{"formula": "cubic GaAs", "case": "Vac_As–C_As pair, charge -1, spin 1/2, about C1 symmetry, nucleus: Ga with 3 As at 2.50 to 2.61 Å and 1 Ga at 2.84 Å, 3.56 Å from the atom with the most spin", "xc": "DD-PBE0 on HSE06 geometries", "remark": "this charge is never the stable one; the isotropic part lacks core polarization", "isotropic ⁶⁹Ga hyperfine coupling a [MHz]": 263, "axial ⁶⁹Ga hyperfine coupling b (A∥ = a + 2b) [MHz]": 7.73}
{"formula": "C on Si's site with added H near the interface of nitrided SiO2 on 4H-SiC(11-20)", "case": "0.9 Å into the 4H-SiC from interface 1", "xc": "DFT-r2SCAN", "remark": "one site in one model; the passivant doesn't stay bonded at the defect; not checked against measurements", "binding energy (positive if bound) relative to a free H atom (charge +1 before and after) [eV]": 4.75, "binding energy (positive if bound) relative to a free H atom (charge 0 before and after) [eV]": 2.78, "binding energy (positive if bound) relative to a free H atom (Fermi level at the VBM of 4H-SiC) [eV]": 4.54, "binding energy (positive if bound) relative to a free H atom (Fermi level at mid-gap of 4H-SiC) [eV]": 3.24}
{"formula": "breaking of the Y-O bond in a cluster model of Y2O3, Y(OH)F(H2O)-OY(OH)2(H2O), on reaction with HF in the aqueous phase", "case": "3 further explicit waters, etchant at 1 mol/L, a path on which the metal first binds the new group", "xc": "LC-ωPBE-D3(BJ)/SMD//B3LYP-D4", "remark": "this method missed its lab check; includes the metal's uptake of water; the metal may hold too few waters; forms with a further bridge, which can be much lower, were left out", "Gibbs energy of the first transition state relative to the separated reactants (Y-F forms, 25 °C) [kJ/mol]": -83.9, "Gibbs energy of the intermediate relative to the separated reactants (with the bond whole and a new group other than water on the metal, 25 °C) [kJ/mol]": -124.0, "Gibbs energy of the second transition state relative to the separated reactants (Y-O breaks, 25 °C) [kJ/mol]": -94.1, "Gibbs energy of the product complex relative to the separated reactants (25 °C) [kJ/mol]": -99.8}
{"formula": "Mo((CH3)3CN)2Cl2 adsorbed on Mo(110) precovered with 11.4 Si per nm²", "case": "1.75 nm² cell", "xc": "rev-vdW-DF2", "remark": "the surface itself rearranges; an adsorbed state may be short-lived", "longest Mo-Cl bond length within the adsorbate [Å]": 2.61}